- rutile tin(IV) oxide(101) slab, O termination above Sn, from the bulk band edges: DFT-HSE06 EA 5.8 eV; vs expt.: SnO2 (P42/mnm): electron affinity 4.9 eV
- Ca2FSb(001) slab (Cmce), Sb termination above Ca, from the bulk band edges: r2SCAN+rVV10 EA 2.9 eV
- half-Heusler RuSbV(111) slab, V termination above Ru, from the bulk band edges: DFT-r2SCAN EA 3.6 eV
- Hg2BeTe3 (Cmc21), (010) surface, ending in Te over Be, from the bulk band edges: DFT-HSE06 EA 4.1 eV
- As2La4O3S6(100) slab (Iba2), As (out of AsS) termination above S, S, S (out of AsS) and La, from the bulk band edges: DFT-HSE06 EA 2.7 eV
- CaLaPS(10-17) slab (R3m), half a layer of S termination above Ca, from the bulk band edges: r2SCAN+rVV10 EA 3.5 eV
- melilite-type Ba2Ge2O7Zn(110) slab, GeO termination above 2 O, from the bulk band edges: DFT-HSE06 EA 2.6 eV
- Sr3MgGe2 (Ibam), (011) surface, ending in Ge over Sr, from the bulk band edges: DFT-r2SCAN EA 2.7 eV
- CrF6W(10-14) slab (R-3), F termination above F and CrWF2, from the bulk band edges: r2SCAN+U EA 4.2 eV
- CaCoO8P2Sr(010) slab (P-1), O termination above O (out of PO), half a layer of O, P (out of PO) and Co, from the bulk band edges: DFT-HSE06 EA 2.6 eV
- SrTa2V2O11 (Cm), (001) surface, ending in half a plane of SrO2 over V and 2 O, from the bulk band edges: DFT-r2SCAN EA 3.0 eV
- AlO6Y3(010) slab (Cmc2_1), 2 O termination above O, from the bulk band edges: DFT-HSE06 EA 1.9 eV
- BaZnAsF (P4/nmm), (101) surface, ending in As over ZnF, from the bulk band edges: DFT-r2SCAN EA 3.6 eV
- AgCsO(110) slab (I4/mmm), 2 Cs termination above AgO2, from the bulk band edges: DFT-HSE06 EA 1.0 eV
- Ca2O8W3(22-3) slab (Cm), W2O4 (out of Ca2O8W3) termination above Ca2O8W3, from the bulk band edges: r2SCAN+U EA 3.4 eV
- BiSbTe3 (P21/m), (10-1) surface, ending in Te over Te and Sb, from the bulk band edges: DFT-HSE06 EA 4.3 eV